Simulation summary

The band of the Si-O stretch of OH bonded to Hf and Si (one mode per cell) at the reacting site before the step O-HfCl3* + H2 → O-HfHCl2* + HCl (earlier: HfCl4 binds at O-H and loses Cl as HCl) on (101) surface of α-cristobalite SiO<sub>2</sub> with 4.9 Q³ silanols/nm² (lateral cell size 1.6 nm²) was studied in rev-vdW-DF2 (remark: not checked against measurements; less sure, as it couples to atoms that were held), where its absolute IR intensity A per cell (E-field perpendicular to the surface) equals 37 km/mol.